Calculated properties

ordered Ge0.3Si0.7 in Cm, Sb dopant on a Ge site (site 1 of 3), 1 in 9 / DFT-PBEsol / unit-cell edge length a 6.764 Å / cell parameter along the b axis 3.913 Å / c-axis lattice parameter 16.11 Å / mean dopant–neighbour distance over the 4 closest atoms 2.586 Å / volume change per atom 1.191 %
Ag2GeO3 in Pmmn / DFT-PBEsol / unit-cell edge length a 3.045 Å / cell parameter along the b axis 10.96 Å / c-axis lattice parameter 4.852 Å / calculated density 6.897 g/cc / mean nearest-neighbour distance 1.911 Å / minimum interatomic distance 1.726 Å
ZrGe2 in P21/m / DFT-PBEsol / unit-cell edge length a 3.801 Å / cell parameter along the b axis 3.762 Å / c-axis lattice parameter 7.693 Å / calculated density 7.367 g/cc / mean nearest-neighbour distance 2.672 Å / average bond length from Ge to its 6 closest atoms 2.720 Å
Ga5In2As7 in P1 / DFT-PBE / unit-cell edge length a 4.160 Å / cell parameter along the b axis 9.305 Å / c-axis lattice parameter 10.19 Å